1. GeTiO3 [Pm-3m]: DFT-PBEsol computed smallest direct gap 2.073 eV
2. monoclinic Al7P6Sb [Cm], +1.5% axial strain in the [010] direction: DFT-r2SCAN hole mass (harmonic mean over directions) 0.374 m_e, energy relative to the unstrained cell 1.883 meV/atom, uniaxial stress, positive in tension 1.869 GPa